Hydrogen in an interstitial position in Sc₂CF₂ in #164 was studied in r2SCAN+rVV10, against HSE06's band edges, where its defect's donor level, below the conduction-band bottom equals 0.30 eV, its defect's acceptor level, above the valence-band top equals 1.55 eV, its defect's deepest level, from the nearer band edge equals 0.30 eV and its formation energy of interstitial H⁺ at the valence-band top equals -0.06 eV.
Cobalt incorporated on the gallium sublattice in GaAl₂P₃ in #9 was studied in r2SCAN, against HSE06's band edges, where its defect's donor level, below the conduction-band bottom equals 1.73 eV, its defect's acceptor level, above the valence-band top equals 0.56 eV and its defect's deepest level, from the nearer band edge equals 0.56 eV.
Oxygen in an interstitial position in ordered Hg₀.₇₅Cd₀.₂₅Se in #31 was studied in r2SCAN, against HSE06's band edges, where its defect's donor level, below the conduction-band bottom equals 0.09 eV and its defect's deepest level, from the nearer band edge equals 0.09 eV.
Aluminum incorporated on the titanium sublattice in α-bismuth tetratitanate was studied in r2SCAN, against HSE06's band edges, where its defect's donor level, below the conduction-band bottom equals 2.76 eV, its defect's deepest level, from the nearer band edge equals 0.84 eV and its defect's acceptor level, above the valence-band top equals 0.84 eV.
Interstitial Na in Mg2TeSe in R3m was studied in a hydrogen-like model (on r2SCAN+rVV10's band mass) (remark: a hydrogen-like estimate), where its defect's donor level, below the conduction-band bottom equals 0.06 eV and its defect's deepest level, from the nearer band edge equals 0.06 eV.
Within a hydrogen-like model (on r2SCAN's band mass), hydrogen in an interstitial position in PtGe₆₄ in #166 (remark: a hydrogen-like estimate) is found to have a defect's donor level, below the conduction-band bottom of 0.00 eV and a defect's deepest level, from the nearer band edge of 0.00 eV.
Within r2SCAN, against HSE06's band edges, copper incorporated on the aluminum sublattice in Na₃Ca₃AlP₄ in #186 is found to have a defect's donor level, below the conduction-band bottom of 1.64 eV and a defect's deepest level, from the nearer band edge of 0.90 eV.
Sulfur in an interstitial position in Zn₂GaO₂N in #36 was studied in r2SCAN, against HSE06's band edges, where its defect's donor level, below the conduction-band bottom equals 1.38 eV and its defect's deepest level, from the nearer band edge equals 1.26 eV.
Within r2SCAN, against HSE06's band edges, sulfur in an interstitial position in MgAl₂GeN₄ in #121 is found to have a defect's donor level, below the conduction-band bottom of 1.97 eV, a defect's acceptor level, above the valence-band top of 3.95 eV and a defect's deepest level, from the nearer band edge of 1.97 eV.
Within a hydrogen-like model (on r2SCAN's band mass), copper in an interstitial position in rock-salt zinc oxide (remark: a hydrogen-like estimate) is found to have a defect's donor level, below the conduction-band bottom of 0.01 eV.
Within r2SCAN, against HSE06's band edges, interstitial Ni in Sc2O3 in R-3c is found to have a defect's donor level, below the conduction-band bottom of 1.82 eV and a defect's deepest level, from the nearer band edge of 2.19 eV.
Silver in an interstitial position in MgHg₂S₃ in #44 was studied in a hydrogen-like model (on r2SCAN+rVV10's band mass) (remark: a hydrogen-like estimate), where its defect's donor level, below the conduction-band bottom equals 0.01 eV and its defect's deepest level, from the nearer band edge equals 0.01 eV.